At the HSE06+D3(BJ) level, ZrTi₂Se₆ (R-3) (+1.5% biaxial strain in the (0001) plane) (remark: doubtful: the gap is so narrow that the bands may be crossed or inverted) shows a theoretical band gap of 0.11 eV.
According to DFT-LDA, Hf₃BN₂ (Immm) has a theoretical band gap of 0.00 eV.